| Formula | Symmetry | System | Theory | Remark | log₁₀(N_vac/N_host) for a trapped O fraction of 0.5 at T = 100 °C | log₁₀(N_vac/N_host) for a trapped O fraction of 0.5 at T = 400 °C | log₁₀(N_vac/N_host) for a trapped O fraction of 0.5 at T = 800 °C |
|---|---|---|---|---|---|---|---|
| zirconium diboride (ZrB₂) | P6/mmm | O bound to the B vacancy | r²SCAN+rVV10 on rescaled r²SCAN geometries | not checked against measurements | -43.2 | -24.2 | -15.3 |